Relaxed structures from a DFT study of the reaction SiCl4(g) → SiCl3* + Cl* (dissociative adsorption; the two halves go to neighbouring atoms of two dimers in one row) at whichever two nearby dimer atoms give the lowest path (bare Ge and bare Ge) on clean Ge(001)-2×1

They can include metastable forms and reference structures, such as a clean host or a free molecule. Learned potentials proposed many of the starting structures, and made any amorphous part.

A slab (Cl4Ge112H32Si), relaxed in r2SCAN+rVV10 with the first 64 atoms held:
149
Lattice="16.001 0 0 0 16.001 0 0 0 27.5" pbc="T T F"
H 2 0.829 6
H 6 0.829 6
H 10.001 0.829 6
H 14.001 0.829 6
H 2 3.171 6
H 6 3.171 6
H 10.001 3.171 6
H 14.001 3.171 6
H 2 4.829 6
H 6 4.829 6
H 10.001 4.829 6
H 14.001 4.829 6
H 2 7.171 6
H 6 7.171 6
H 10.001 7.171 6
H 14.001 7.171 6
H 2 8.83 6
H 6 8.83 6
H 10.001 8.83 6
H 14.001 8.83 6
H 2 11.172 6
H 6 11.172 6
H 10.001 11.172 6
H 14.001 11.172 6
H 2 12.83 6
H 6 12.83 6
H 10.001 12.83 6
H 14.001 12.83 6
H 2 15.172 6
H 6 15.172 6
H 10.001 15.172 6
H 14.001 15.172 6
Ge 2 2 7
Ge 6 2 7
Ge 10.001 2 7
Ge 14.001 2 7
Ge 2 6 7
Ge 6 6 7
Ge 10.001 6 7
Ge 14.001 6 7
Ge 2 10.001 7
Ge 6 10.001 7
Ge 10.001 10.001 7
Ge 14.001 10.001 7
Ge 2 14.001 7
Ge 6 14.001 7
Ge 10.001 14.001 7
Ge 14.001 14.001 7
Ge 0 2 8.414
Ge 4 2 8.414
Ge 8.001 2 8.414
Ge 12.001 2 8.414
Ge 0 6 8.414
Ge 4 6 8.414
Ge 8.001 6 8.414
Ge 12.001 6 8.414
Ge 0 10.001 8.414
Ge 4 10.001 8.414
Ge 8.001 10.001 8.414
Ge 12.001 10.001 8.414
Ge 0 14.001 8.414
Ge 4 14.001 8.414
Ge 8.001 14.001 8.414
Ge 12.001 14.001 8.414
Ge 4.065 0 9.824
Ge 7.989 0 9.825
Ge 12.065 -0.001 9.823
Ge 15.99 0 9.825
Ge 4.013 4 9.825
Ge 7.937 4.001 9.826
Ge 12.011 4 9.825
Ge 15.936 4.001 9.824
Ge 4.063 8 9.824
Ge 7.987 8 9.825
Ge 12.063 7.999 9.822
Ge 15.987 8.002 9.824
Ge 4.013 12.001 9.824
Ge 7.938 12.001 9.824
Ge 12.016 12.002 9.821
Ge 15.937 12.001 9.824
Ge 2.034 0.004 11.146
Ge 10.034 -0.001 11.143
Ge 1.967 4.003 11.145
Ge 9.968 4.001 11.149
Ge 2.031 8.005 11.144
Ge 10.033 7.997 11.143
Ge 1.968 12.002 11.145
Ge 9.974 12.003 11.139
Ge 6.032 -0.001 11.33
Ge 5.969 4.001 11.332
Ge 13.968 4.001 11.329
Ge 6.03 7.997 11.33
Ge 14.03 8.001 11.328
Ge 5.969 12 11.329
Ge 13.969 12.001 11.329
Ge 14.033 15.999 11.328
Ge 2.002 2.005 12.536
Ge 10.005 1.997 12.534
Ge 1.996 6.005 12.532
Ge 9.994 6 12.54
Ge 1.999 10.003 12.537
Ge 10.005 10.004 12.52
Ge 2.001 14.003 12.533
Ge 10 13.999 12.532
Ge 6.001 1.999 12.79
Ge 14.004 1.998 12.786
Ge 5.997 5.999 12.798
Ge 13.994 6.002 12.79
Ge 5.998 9.998 12.787
Ge 13.993 10 12.789
Ge 6.001 13.999 12.792
Ge 14 14 12.792
Ge 3.916 1.876 14.133
Ge 11.921 1.867 14.125
Ge 0.087 2.127 14.128
Ge 8.091 2.119 14.125
Ge 0.08 5.868 14.124
Ge 8.085 5.859 14.135
Ge 3.904 6.136 14.127
Ge 11.91 6.137 14.132
Ge 3.914 9.875 14.133
Ge 11.905 9.867 14.128
Ge 0.079 10.131 14.124
Ge 8.099 10.123 14.095
Ge 0.087 13.87 14.128
Ge 8.088 13.862 14.129
Ge 3.913 14.132 14.128
Ge 11.911 14.128 14.129
Ge 3.011 4.005 14.918
Ge 11.025 3.998 14.9
Ge 0.971 8 14.906
Ge 8.973 7.994 14.928
Ge 3.013 12.003 14.916
Ge 11.009 11.998 14.913
Ge 0.988 15.999 14.915
Ge 8.989 15.992 14.914
Ge 3.378 0.002 15.742
Ge 11.38 -0.001 15.741
Ge 0.62 4.001 15.74
Ge 8.646 3.983 15.737
Ge 3.356 8.004 15.738
Ge 0.621 11.998 15.74
Ge 8.617 11.98 15.732
Ge 11.376 8.003 15.761
Cl 6.917 8.541 17.365
Cl 5.667 5.468 17.468
Si 6.646 6.889 18.524
Cl 8.459 6.2 19.081
Cl 5.555 7.4 20.141

A slab (Cl4Ge112H32Si), relaxed in r2SCAN+rVV10 with the first 64 atoms held:
149
Lattice="16.001 0 0 0 16.001 0 0 0 27.5" pbc="T T F"
H 2 0.829 6
H 6 0.829 6
H 10.001 0.829 6
H 14.001 0.829 6
H 2 3.171 6
H 6 3.171 6
H 10.001 3.171 6
H 14.001 3.171 6
H 2 4.829 6
H 6 4.829 6
H 10.001 4.829 6
H 14.001 4.829 6
H 2 7.171 6
H 6 7.171 6
H 10.001 7.171 6
H 14.001 7.171 6
H 2 8.83 6
H 6 8.83 6
H 10.001 8.83 6
H 14.001 8.83 6
H 2 11.172 6
H 6 11.172 6
H 10.001 11.172 6
H 14.001 11.172 6
H 2 12.83 6
H 6 12.83 6
H 10.001 12.83 6
H 14.001 12.83 6
H 2 15.172 6
H 6 15.172 6
H 10.001 15.172 6
H 14.001 15.172 6
Ge 2 2 7
Ge 6 2 7
Ge 10.001 2 7
Ge 14.001 2 7
Ge 2 6 7
Ge 6 6 7
Ge 10.001 6 7
Ge 14.001 6 7
Ge 2 10.001 7
Ge 6 10.001 7
Ge 10.001 10.001 7
Ge 14.001 10.001 7
Ge 2 14.001 7
Ge 6 14.001 7
Ge 10.001 14.001 7
Ge 14.001 14.001 7
Ge 0 2 8.414
Ge 4 2 8.414
Ge 8.001 2 8.414
Ge 12.001 2 8.414
Ge 0 6 8.414
Ge 4 6 8.414
Ge 8.001 6 8.414
Ge 12.001 6 8.414
Ge 0 10.001 8.414
Ge 4 10.001 8.414
Ge 8.001 10.001 8.414
Ge 12.001 10.001 8.414
Ge 0 14.001 8.414
Ge 4 14.001 8.414
Ge 8.001 14.001 8.414
Ge 12.001 14.001 8.414
Ge 4.063 0 9.823
Ge 7.988 0 9.825
Ge 12.063 0 9.824
Ge 15.987 0 9.825
Ge 4.013 4 9.825
Ge 7.938 4.001 9.824
Ge 12.015 3.999 9.823
Ge 15.937 4.001 9.824
Ge 4.063 8 9.823
Ge 7.988 8.001 9.824
Ge 12.064 8 9.823
Ge 15.988 8.001 9.825
Ge 4.013 12.001 9.825
Ge 7.938 12.001 9.824
Ge 12.015 12.001 9.823
Ge 15.937 12.001 9.824
Ge 2.032 0.001 11.144
Ge 10.033 -0.001 11.146
Ge 1.968 4.001 11.145
Ge 9.971 3.995 11.142
Ge 2.033 8.001 11.145
Ge 10.033 8 11.143
Ge 1.967 12 11.145
Ge 9.971 12.001 11.143
Ge 6.03 0 11.328
Ge 14.029 0 11.332
Ge 5.97 4.001 11.329
Ge 13.97 4 11.33
Ge 6.03 8.001 11.328
Ge 14.03 8.001 11.33
Ge 5.97 12.002 11.33
Ge 13.97 12.001 11.33
Ge 1.999 2 12.535
Ge 10.001 1.998 12.537
Ge 2 6.001 12.534
Ge 9.999 5.995 12.525
Ge 2 10 12.537
Ge 9.998 10.003 12.53
Ge 2 14.001 12.532
Ge 10.001 14 12.534
Ge 6 2 12.789
Ge 13.998 2.001 12.792
Ge 6.001 6.002 12.79
Ge 13.997 6 12.791
Ge 6.001 10.001 12.789
Ge 13.997 10.001 12.79
Ge 6 14.002 12.791
Ge 13.998 14 12.793
Ge 3.913 1.873 14.127
Ge 11.911 1.876 14.134
Ge 0.085 2.127 14.129
Ge 8.084 2.132 14.129
Ge 0.086 5.869 14.128
Ge 8.097 5.872 14.112
Ge 3.915 6.132 14.129
Ge 11.907 6.132 14.125
Ge 3.916 9.875 14.13
Ge 11.907 9.873 14.127
Ge 0.084 10.129 14.128
Ge 8.093 10.133 14.116
Ge 0.087 13.87 14.127
Ge 8.088 13.873 14.127
Ge 3.912 14.132 14.127
Ge 11.91 14.129 14.132
Ge 8.985 0.003 14.915
Ge 3.015 4.002 14.915
Ge 11.007 4.006 14.917
Ge 0.982 7.999 14.915
Ge 8.972 8.003 14.941
Ge 3.014 12.004 14.915
Ge 11.008 11.999 14.918
Ge 0.986 15.999 14.914
Ge 3.376 0.002 15.739
Ge 11.375 0.002 15.743
Ge 0.625 3.999 15.741
Ge 8.615 4.008 15.739
Ge 3.372 8.003 15.741
Ge 0.623 12 15.739
Ge 8.615 11.998 15.739
Ge 11.395 8.002 15.752
Cl 7.172 7.971 17.475
Cl 9.659 9.659 18.837
Cl 9.688 6.34 18.853
Si 8.537 7.991 18.994
Cl 7.538 7.99 20.747

A slab (Cl4Ge112H32Si), relaxed in r2SCAN+rVV10 with the first 64 atoms held:
149
Lattice="16.001 0 0 0 16.001 0 0 0 27.5" pbc="T T F"
H 2 0.829 6
H 6 0.829 6
H 10.001 0.829 6
H 14.001 0.829 6
H 2 3.171 6
H 6 3.171 6
H 10.001 3.171 6
H 14.001 3.171 6
H 2 4.829 6
H 6 4.829 6
H 10.001 4.829 6
H 14.001 4.829 6
H 2 7.171 6
H 6 7.171 6
H 10.001 7.171 6
H 14.001 7.171 6
H 2 8.83 6
H 6 8.83 6
H 10.001 8.83 6
H 14.001 8.83 6
H 2 11.172 6
H 6 11.172 6
H 10.001 11.172 6
H 14.001 11.172 6
H 2 12.83 6
H 6 12.83 6
H 10.001 12.83 6
H 14.001 12.83 6
H 2 15.172 6
H 6 15.172 6
H 10.001 15.172 6
H 14.001 15.172 6
Ge 2 2 7
Ge 6 2 7
Ge 10.001 2 7
Ge 14.001 2 7
Ge 2 6 7
Ge 6 6 7
Ge 10.001 6 7
Ge 14.001 6 7
Ge 2 10.001 7
Ge 6 10.001 7
Ge 10.001 10.001 7
Ge 14.001 10.001 7
Ge 2 14.001 7
Ge 6 14.001 7
Ge 10.001 14.001 7
Ge 14.001 14.001 7
Ge 0 2 8.414
Ge 4 2 8.414
Ge 8.001 2 8.414
Ge 12.001 2 8.414
Ge 0 6 8.414
Ge 4 6 8.414
Ge 8.001 6 8.414
Ge 12.001 6 8.414
Ge 0 10.001 8.414
Ge 4 10.001 8.414
Ge 8.001 10.001 8.414
Ge 12.001 10.001 8.414
Ge 0 14.001 8.414
Ge 4 14.001 8.414
Ge 8.001 14.001 8.414
Ge 12.001 14.001 8.414
Ge 4.062 0 9.821
Ge 7.987 0 9.822
Ge 12.068 0 9.821
Ge 15.988 0 9.824
Ge 4.013 4.001 9.825
Ge 7.938 4.001 9.825
Ge 12.013 4 9.826
Ge 15.937 4 9.823
Ge 4.064 8 9.824
Ge 7.988 8.001 9.826
Ge 12.064 8 9.825
Ge 15.988 8.001 9.825
Ge 4.013 12 9.825
Ge 7.938 12.001 9.825
Ge 12.012 11.999 9.826
Ge 15.937 12.001 9.823
Ge 2.032 0.001 11.143
Ge 10.036 0 11.135
Ge 1.967 4 11.145
Ge 9.968 4.002 11.148
Ge 2.033 8.001 11.144
Ge 10.033 8 11.148
Ge 1.967 11.999 11.145
Ge 9.968 11.995 11.15
Ge 6.027 0 11.323
Ge 14.032 0 11.33
Ge 5.97 4.003 11.33
Ge 13.971 4 11.329
Ge 6.031 8.001 11.331
Ge 14.031 8.001 11.331
Ge 5.97 11.999 11.33
Ge 13.971 12.001 11.329
Ge 1.999 2 12.535
Ge 10.005 1.995 12.527
Ge 2 6.001 12.533
Ge 9.998 6.003 12.54
Ge 2 10 12.536
Ge 9.998 9.995 12.545
Ge 2 14.001 12.53
Ge 10.006 14.004 12.525
Ge 5.995 1.999 12.782
Ge 14 2.001 12.79
Ge 6.002 6.002 12.795
Ge 14 5.999 12.791
Ge 6.001 10 12.794
Ge 14 10.003 12.79
Ge 5.995 14.004 12.784
Ge 14 14.001 12.791
Ge 3.913 1.872 14.128
Ge 11.912 1.874 14.128
Ge 0.085 2.127 14.129
Ge 8.085 2.12 14.109
Ge 0.088 5.871 14.128
Ge 8.089 5.878 14.134
Ge 3.913 6.132 14.129
Ge 11.916 6.134 14.13
Ge 3.914 9.873 14.131
Ge 11.917 9.872 14.133
Ge 0.086 10.129 14.129
Ge 8.085 10.125 14.138
Ge 0.089 13.871 14.125
Ge 8.087 13.883 14.108
Ge 3.911 14.132 14.126
Ge 11.912 14.132 14.127
Ge 0.986 -0.001 14.913
Ge 8.986 0.002 14.909
Ge 3.015 4.002 14.914
Ge 11.014 4.005 14.911
Ge 0.986 7.999 14.915
Ge 3.014 12.003 14.914
Ge 11.016 12.001 14.912
Ge 8.984 8.003 14.956
Ge 3.376 0.001 15.74
Ge 11.377 0.003 15.743
Ge 0.626 3.999 15.741
Ge 8.62 3.984 15.716
Ge 3.376 8.001 15.744
Ge 0.625 12.002 15.738
Ge 8.619 12.021 15.718
Ge 11.395 8.002 15.751
Cl 8.697 6.382 18.346
Cl 8.832 9.679 18.37
Si 9.212 8.005 19.449
Cl 11.176 7.918 19.914
Cl 8.113 8.037 21.145

A slab (Cl4Ge112H34Si), relaxed in r2SCAN+rVV10 with the first 64 atoms held:
151
Lattice="16.001 0 0 0 16.001 0 0 0 27.5" pbc="T T F"
H 2 0.829 6
H 6 0.829 6
H 10.001 0.829 6
H 14.001 0.829 6
H 2 3.171 6
H 6 3.171 6
H 10.001 3.171 6
H 14.001 3.171 6
H 2 4.829 6
H 6 4.829 6
H 10.001 4.829 6
H 14.001 4.829 6
H 2 7.171 6
H 6 7.171 6
H 10.001 7.171 6
H 14.001 7.171 6
H 2 8.83 6
H 6 8.83 6
H 10.001 8.83 6
H 14.001 8.83 6
H 2 11.172 6
H 6 11.172 6
H 10.001 11.172 6
H 14.001 11.172 6
H 2 12.83 6
H 6 12.83 6
H 10.001 12.83 6
H 14.001 12.83 6
H 2 15.172 6
H 6 15.172 6
H 10.001 15.172 6
H 14.001 15.172 6
Ge 2 2 7
Ge 6 2 7
Ge 10.001 2 7
Ge 14.001 2 7
Ge 2 6 7
Ge 6 6 7
Ge 10.001 6 7
Ge 14.001 6 7
Ge 2 10.001 7
Ge 6 10.001 7
Ge 10.001 10.001 7
Ge 14.001 10.001 7
Ge 2 14.001 7
Ge 6 14.001 7
Ge 10.001 14.001 7
Ge 14.001 14.001 7
Ge 0 2 8.414
Ge 4 2 8.414
Ge 8.001 2 8.414
Ge 12.001 2 8.414
Ge 0 6 8.414
Ge 4 6 8.414
Ge 8.001 6 8.414
Ge 12.001 6 8.414
Ge 0 10.001 8.414
Ge 4 10.001 8.414
Ge 8.001 10.001 8.414
Ge 12.001 10.001 8.414
Ge 0 14.001 8.414
Ge 4 14.001 8.414
Ge 8.001 14.001 8.414
Ge 12.001 14.001 8.414
Ge 4.056 0.002 9.82
Ge 7.987 0.005 9.821
Ge 12.064 0.004 9.822
Ge 15.983 0 9.828
Ge 4.015 3.999 9.827
Ge 7.942 3.999 9.828
Ge 12.013 3.995 9.825
Ge 15.942 3.999 9.823
Ge 4.057 8 9.824
Ge 7.979 7.999 9.82
Ge 12.049 8.001 9.825
Ge 15.983 8.001 9.828
Ge 4.011 12 9.822
Ge 7.955 12 9.822
Ge 12.029 12 9.816
Ge 15.942 12.002 9.824
Ge 2.029 0 11.147
Ge 10.031 0.007 11.139
Ge 1.97 4.002 11.149
Ge 2.027 7.999 11.149
Ge 10.015 8.001 11.144
Ge 1.969 12 11.15
Ge 9.995 11.992 11.133
Ge 9.974 3.996 11.155
Ge 6.024 0.011 11.318
Ge 5.973 4.003 11.333
Ge 13.973 3.994 11.326
Ge 6.024 7.994 11.328
Ge 14.017 8.006 11.329
Ge 5.977 11.999 11.311
Ge 13.978 12.008 11.331
Ge 14.025 15.996 11.338
Ge 1.999 2 12.536
Ge 2.002 6 12.542
Ge 9.968 5.998 12.518
Ge 1.999 9.998 12.54
Ge 10.007 10.001 12.51
Ge 2.006 14.002 12.538
Ge 10.058 14.004 12.485
Ge 9.998 1.995 12.558
Ge 5.995 2 12.795
Ge 14.004 1.999 12.797
Ge 6.003 5.996 12.801
Ge 14.016 5.998 12.779
Ge 5.978 10.008 12.774
Ge 14.006 10.005 12.792
Ge 5.975 14.004 12.757
Ge 13.99 14.001 12.809
Ge 8.098 10.019 14.043
Ge 8.109 13.989 13.995
Ge 3.91 1.874 14.133
Ge 0.089 2.126 14.134
Ge 0.09 5.872 14.138
Ge 8.106 5.872 14.107
Ge 11.905 6.016 14.077
Ge 3.918 6.137 14.139
Ge 3.908 9.873 14.133
Ge 11.884 10.003 14.078
Ge 0.089 10.132 14.138
Ge 0.089 13.869 14.131
Ge 3.916 14.132 14.136
Ge 11.879 14.105 14.116
Ge 11.923 1.847 14.155
Ge 8.073 2.14 14.156
Ge 10.952 3.94 14.944
Ge 3.014 4.007 14.921
Ge 0.992 8.003 14.926
Ge 3.022 12.003 14.93
Ge 0.992 15.997 14.919
Ge 9.027 0.036 14.954
Ge 8.706 7.968 15.245
Ge 11.214 8.006 15.344
Ge 8.791 12.02 15.287
Ge 11.294 12.04 15.313
Ge 0.622 3.997 15.749
Ge 3.387 0.002 15.752
Ge 8.569 4.021 15.759
Ge 3.391 8.007 15.76
Ge 0.622 12.005 15.756
Ge 11.421 15.966 15.759
H 11.724 7.986 16.793
H 11.763 12.008 16.777
Cl 7.891 8.027 17.278
Cl 5.794 11.62 17.291
Si 7.732 12.304 17.385
Cl 7.634 14.314 17.841
Cl 8.67 11.375 18.936

A slab (Cl4Ge112H32Si), relaxed in r2SCAN+rVV10 with the first 64 atoms held:
149
Lattice="16.001 0 0 0 16.001 0 0 0 27.5" pbc="T T F"
H 2 0.829 6
H 6 0.829 6
H 10.001 0.829 6
H 14.001 0.829 6
H 2 3.171 6
H 6 3.171 6
H 10.001 3.171 6
H 14.001 3.171 6
H 2 4.829 6
H 6 4.829 6
H 10.001 4.829 6
H 14.001 4.829 6
H 2 7.171 6
H 6 7.171 6
H 10.001 7.171 6
H 14.001 7.171 6
H 2 8.83 6
H 6 8.83 6
H 10.001 8.83 6
H 14.001 8.83 6
H 2 11.172 6
H 6 11.172 6
H 10.001 11.172 6
H 14.001 11.172 6
H 2 12.83 6
H 6 12.83 6
H 10.001 12.83 6
H 14.001 12.83 6
H 2 15.172 6
H 6 15.172 6
H 10.001 15.172 6
H 14.001 15.172 6
Ge 2 2 7
Ge 6 2 7
Ge 10.001 2 7
Ge 14.001 2 7
Ge 2 6 7
Ge 6 6 7
Ge 10.001 6 7
Ge 14.001 6 7
Ge 2 10.001 7
Ge 6 10.001 7
Ge 10.001 10.001 7
Ge 14.001 10.001 7
Ge 2 14.001 7
Ge 6 14.001 7
Ge 10.001 14.001 7
Ge 14.001 14.001 7
Ge 0 2 8.414
Ge 4 2 8.414
Ge 8.001 2 8.414
Ge 12.001 2 8.414
Ge 0 6 8.414
Ge 4 6 8.414
Ge 8.001 6 8.414
Ge 12.001 6 8.414
Ge 0 10.001 8.414
Ge 4 10.001 8.414
Ge 8.001 10.001 8.414
Ge 12.001 10.001 8.414
Ge 0 14.001 8.414
Ge 4 14.001 8.414
Ge 8.001 14.001 8.414
Ge 12.001 14.001 8.414
Ge 4.053 0.004 9.815
Ge 7.983 -0.001 9.821
Ge 12.069 0.002 9.819
Ge 15.989 0.002 9.822
Ge 4.014 4.001 9.828
Ge 7.941 3.999 9.831
Ge 12.009 3.994 9.829
Ge 15.935 4.001 9.826
Ge 4.061 7.999 9.822
Ge 7.989 8.004 9.832
Ge 12.062 8.002 9.826
Ge 15.989 8 9.826
Ge 4.01 12 9.821
Ge 7.945 12 9.821
Ge 12.028 12 9.816
Ge 15.942 12 9.824
Ge 2.029 0.003 11.145
Ge 10.035 0.011 11.132
Ge 1.965 4.005 11.147
Ge 2.033 7.999 11.147
Ge 1.969 11.998 11.149
Ge 9.989 11.975 11.128
Ge 9.971 3.999 11.162
Ge 10.038 7.983 11.158
Ge 6.016 0.02 11.312
Ge 14.033 0.011 11.326
Ge 5.971 4.013 11.336
Ge 13.966 4.007 11.333
Ge 6.022 7.989 11.327
Ge 14.03 7.991 11.329
Ge 5.971 11.993 11.316
Ge 13.975 11.996 11.331
Ge 1.996 2.002 12.535
Ge 1.997 6.002 12.543
Ge 1.997 9.998 12.541
Ge 9.978 10.003 12.534
Ge 2 14.003 12.532
Ge 10.016 13.988 12.478
Ge 10 1.984 12.555
Ge 9.973 5.989 12.551
Ge 5.948 14.012 12.743
Ge 5.989 2.008 12.791
Ge 13.995 2.007 12.794
Ge 6.012 6.004 12.815
Ge 13.976 6 12.804
Ge 5.969 9.996 12.775
Ge 13.999 9.992 12.789
Ge 14.017 14.008 12.776
Ge 8.065 14.018 13.993
Ge 3.905 1.879 14.131
Ge 11.912 1.89 14.146
Ge 0.082 2.135 14.131
Ge 8.065 2.17 14.145
Ge 0.074 5.874 14.128
Ge 8.11 5.921 14.129
Ge 3.916 6.14 14.137
Ge 11.887 6.151 14.145
Ge 11.908 9.8 14.123
Ge 3.907 9.865 14.141
Ge 8.068 9.943 14.067
Ge 0.082 10.123 14.131
Ge 0.092 13.876 14.129
Ge 3.902 14.135 14.135
Ge 11.918 14.174 14.09
Ge 0.988 0.007 14.915
Ge 3.009 4.013 14.917
Ge 10.983 4.02 14.911
Ge 0.985 7.996 14.922
Ge 3.017 11.998 14.919
Ge 11.213 11.993 14.896
Ge 8.994 0.064 14.952
Ge 8.73 12.006 15.215
Ge 8.833 7.963 15.316
Ge 0.618 4.006 15.744
Ge 8.603 4.042 15.738
Ge 0.619 12 15.744
Ge 3.38 0.008 15.751
Ge 11.4 0.004 15.757
Ge 3.379 8.001 15.765
Ge 11.371 7.993 15.812
Cl 7.769 8.014 17.249
Si 8.001 12.294 17.442
Cl 6.027 11.753 17.571
Cl 8.13 14.285 17.961
Cl 9.086 11.237 18.801

A slab (Cl4Ge112H32Si), relaxed in r2SCAN+rVV10 with the first 64 atoms held:
149
Lattice="16.001 0 0 0 16.001 0 0 0 27.5" pbc="T T F"
H 2 0.829 6
H 6 0.829 6
H 10.001 0.829 6
H 14.001 0.829 6
H 2 3.171 6
H 6 3.171 6
H 10.001 3.171 6
H 14.001 3.171 6
H 2 4.829 6
H 6 4.829 6
H 10.001 4.829 6
H 14.001 4.829 6
H 2 7.171 6
H 6 7.171 6
H 10.001 7.171 6
H 14.001 7.171 6
H 2 8.83 6
H 6 8.83 6
H 10.001 8.83 6
H 14.001 8.83 6
H 2 11.172 6
H 6 11.172 6
H 10.001 11.172 6
H 14.001 11.172 6
H 2 12.83 6
H 6 12.83 6
H 10.001 12.83 6
H 14.001 12.83 6
H 2 15.172 6
H 6 15.172 6
H 10.001 15.172 6
H 14.001 15.172 6
Ge 2 2 7
Ge 6 2 7
Ge 10.001 2 7
Ge 14.001 2 7
Ge 2 6 7
Ge 6 6 7
Ge 10.001 6 7
Ge 14.001 6 7
Ge 2 10.001 7
Ge 6 10.001 7
Ge 10.001 10.001 7
Ge 14.001 10.001 7
Ge 2 14.001 7
Ge 6 14.001 7
Ge 10.001 14.001 7
Ge 14.001 14.001 7
Ge 0 2 8.414
Ge 4 2 8.414
Ge 8.001 2 8.414
Ge 12.001 2 8.414
Ge 0 6 8.414
Ge 4 6 8.414
Ge 8.001 6 8.414
Ge 12.001 6 8.414
Ge 0 10.001 8.414
Ge 4 10.001 8.414
Ge 8.001 10.001 8.414
Ge 12.001 10.001 8.414
Ge 0 14.001 8.414
Ge 4 14.001 8.414
Ge 8.001 14.001 8.414
Ge 12.001 14.001 8.414
Ge 4.053 0.004 9.816
Ge 7.982 0 9.822
Ge 12.068 0.002 9.819
Ge 15.989 0.002 9.822
Ge 4.013 4.001 9.829
Ge 7.941 4 9.831
Ge 12.009 3.994 9.829
Ge 15.934 4.001 9.826
Ge 4.061 7.999 9.822
Ge 7.988 8.004 9.832
Ge 12.061 8.002 9.826
Ge 15.989 8 9.826
Ge 4.01 11.999 9.821
Ge 7.944 12 9.821
Ge 12.028 11.999 9.815
Ge 15.942 12 9.824
Ge 2.029 0.002 11.146
Ge 10.035 0.012 11.132
Ge 1.965 4.004 11.147
Ge 2.033 7.999 11.148
Ge 1.969 11.998 11.149
Ge 9.99 11.976 11.127
Ge 9.97 3.999 11.162
Ge 10.038 7.982 11.158
Ge 6.016 0.02 11.313
Ge 14.033 0.012 11.325
Ge 5.971 4.013 11.336
Ge 13.966 4.006 11.332
Ge 6.022 7.989 11.328
Ge 14.03 7.991 11.328
Ge 5.971 11.993 11.317
Ge 13.975 11.996 11.33
Ge 1.995 2.001 12.535
Ge 1.997 6.002 12.543
Ge 1.998 9.999 12.541
Ge 9.977 10.004 12.534
Ge 2 14.002 12.533
Ge 10.015 13.988 12.477
Ge 10 1.984 12.556
Ge 9.972 5.988 12.552
Ge 5.948 14.011 12.744
Ge 5.988 2.008 12.792
Ge 13.994 2.007 12.795
Ge 6.012 6.004 12.815
Ge 13.976 6 12.803
Ge 5.968 9.997 12.777
Ge 13.999 9.991 12.787
Ge 14.017 14.008 12.775
Ge 8.066 14.019 13.994
Ge 3.904 1.88 14.131
Ge 11.912 1.891 14.147
Ge 0.081 2.134 14.131
Ge 8.064 2.17 14.147
Ge 0.074 5.873 14.128
Ge 8.11 5.921 14.131
Ge 3.916 6.141 14.138
Ge 11.887 6.151 14.145
Ge 11.909 9.799 14.121
Ge 3.905 9.867 14.142
Ge 8.068 9.945 14.068
Ge 0.082 10.123 14.129
Ge 0.091 13.876 14.128
Ge 3.902 14.135 14.138
Ge 11.918 14.175 14.088
Ge 0.986 0.007 14.917
Ge 3.008 4.013 14.917
Ge 10.982 4.02 14.912
Ge 0.985 7.995 14.921
Ge 3.015 11.999 14.923
Ge 11.216 11.992 14.893
Ge 8.994 0.064 14.953
Ge 8.733 12.008 15.217
Ge 8.833 7.963 15.316
Ge 0.617 4.005 15.743
Ge 8.602 4.042 15.74
Ge 0.614 12 15.743
Ge 3.379 0.009 15.752
Ge 11.399 0.003 15.757
Ge 3.378 8.001 15.766
Ge 11.372 7.993 15.81
Cl 7.775 8.018 17.252
Si 7.984 12.292 17.439
Cl 6.019 11.719 17.552
Cl 8.071 14.287 17.952
Cl 9.073 11.259 18.814
